DFT results

CrPt2In [P4/mmm], -1.2% equibiaxial strain in (001) | PBEsol | largest atomic spin magnetic moment 3.448 μB | E_strained − E_unstrained 3.511 meV per atom | half-trace of the in-plane stress tensor (compression negative) -2.964 GPa
β-zinc pyrovanadate [C2/m], shear strain of +5.4% between the [010] and [100] directions | PBEsol (remark: doubtful: it relaxed to a cell whose proportions differ from the given one's by over 8%) | average electron effective mass 1.38 m₀